crystal	case	functional	remark	result
interstitial F at the Si-terminated CoSi2(111) ∥ Ta-terminated WC-prototype TaN(0001) coincidence interface	one solute atom per 0.86 nm², matched at 7:12 surface cells, rotated by 10.9°, TaN strained by -2.2% and -2.2%	r2SCAN	not checked against measurements; an idealized interface, with no sites tried inside the TaN; the conductor would break within itself first	free-surface segregation energy from its most stable form, which pushes one Co off its site into an interstice, in bulk CoSi2 (negative if bound) (solute on the CoSi2 fracture surface) -3.16 eV
interstitial B at the coincidence interface of Si-terminated CoSi2(111) with β-Si3N4(0001)	one solute atom per 0.49 nm², matched at 4:1 surface cells, rotated by 0°, Si3N4 strained by -1.2% and -1.2%	r2SCAN	not checked against measurements; an idealized interface, with no sites tried inside the Si3N4; it's nearly two separate defects in one place; depends on the coverage, as the cell is narrow; the fracture surfaces are metastable; holds only for this coverage, as the guest rebuilds the face; includes a transfer of charge that parted faces wouldn't have	free-surface segregation energy from its most stable form, which pushes one Co off its site into an interstice, in bulk CoSi2 (negative if bound) (solute on the Si3N4 fracture surface) -2.32 eV